{"formula": "ScGaN2", "sg": "P-4m2", "case": "on the lattice of ScAlN2", "xc": "GW (G₀W₀@PBE)", "computed E_gap [eV]": 3.13}
{"formula": "NaCl-type strontium monoxide", "case": "under biaxial strain of +1% in the (111) plane", "observed": "unstrained SrO (Fm-3m): band gap 5.7 eV", "xc": "GW (G₀W₀@PBE)", "computed E_gap [eV]": 4.87}